Compound, Symmetry, Functional, Result
Nb3S4, P63mc, r2SCAN+rVV10, density 5.45 g/cm³; energy above competing phases 91 meV/atom; cohesive energy 5.88 eV/atom; states at Fermi level 0.33 per eV per atom
Sr2La2O5, #11, r2SCAN, density 5.76 g/cm³; energy above competing phases 35 meV/atom; cohesive energy 6.18 eV/atom
K2Ba2SCl4, #25, r2SCAN, density 3.06 g/cm³; energy above competing phases 53 meV/atom; cohesive energy 4.01 eV/atom
MnAl2VTeSe4, #6, r2SCAN, density 4.60 g/cm³; energy above competing phases 47 meV/atom; cohesive energy 3.95 eV/atom